## HfNCl (R3̄m)
r2SCAN+D4 results
density: 7.35 g/cm³
energy above competing phases: -158 meV/atom

## MnBe₂ intermetallic (P6₃/mmc)
r2SCAN meta-GGA results
density: 4.32 g/cm³
energy above competing phases: 8 meV/atom
cohesive energy: 3.84 eV/atom
states at Fermi level: 0.14 per eV per atom
expt.: density 4.494 g/cm³ (X-ray density)

## Nd₃CuSnS₇ (neodymium copper tin sulfide) (P6₃)
DD-r2SCANH results
remark: 4f levels left out
excess of the least direct gap over the band gap by DD-r2SCANH: 0.00 eV

## NbB (niobium boride) (Fm3̄m)
PBEsol, Reuss's bound at 300 K results
Reuss bulk modulus at 300 K by PBEsol: 242 GPa

## CuZnPS4 (I-4)
HSE06 hybrid DFT results
energy of formation: -0.49 eV/atom

## Cs3AuTe2 (C2/c)
r2SCAN+rVV10 results
bulk modulus: 13 GPa

## Zn₂VO₃(IO₄) (Pc)
HSE06 hybrid DFT results
computed least direct gap: 4.25 eV

## SrZnSnSe₄ (strontium zinc tin selenide) (Ama2)
an optimally tuned hybrid (PBE-based) results
tuned share of exact exchange at short range: 34.0 %
spread of the Wannier function that it's tuned on: 2.43 Å²

## AgI3 (P-6m2)
r2SCAN meta-GGA results
volume: 39.3 Å³/atom

## delafossite CuInO₂
optB86b-vdW results
computed least direct gap: 0.71 eV

## SrRu₂Si₂ (strontium ruthenium silicide) (I4/mmm)
r2SCAN meta-GGA results
energy of formation: -0.74 eV/atom

## KNa₂(BF₄)₃ (C222)
r2SCAN+rVV10 results
remark: without LO-TO splitting
top optical phonon: 1114 cm-1

## Na₂TiO₃ (sodium titanium oxide) (R3̄)
r2SCAN meta-GGA results
density: 3.55 g/cm³
cohesive energy: 5.16 eV/atom
expt.: Na2TiO3 (phase not stated): density 3.19 g/cm³

## ScCuSn intermetallic (P6₃mc)
r2SCAN+rVV10 results
energy of formation: -0.61 eV/atom

## RbRh2Bi2 (I4/mmm)
r2SCAN+rVV10, for the best-conducting or the mean polarisation results
energy of the lowest plasmon for the best-conducting or the mean polarisation: 10.08 eV

## In2Te3 (Cc)
r2SCAN+rVV10 results
energy of formation: -0.42 eV/atom
expt.: In2Te3 (cubic, F-43m): formation enthalpy -191 kJ/mol